DFT results

| Formula | Space group | Case | Method | Remark | Result | measured |
|---|---|---|---|---|---|---|
| NaLi2F3 | #139 | under uniaxial strain of +2% in the [001] direction, other dimensions fixed | PBE | doubtful | hole eff. mass (directional harmonic avg.) 2.401 mₑ | - |
| B2 KI | - | - | HSE06@PBE | - | theoretical E_gap 4.33 eV | KI (rocksalt, Fm-3m): band gap 6.0 eV |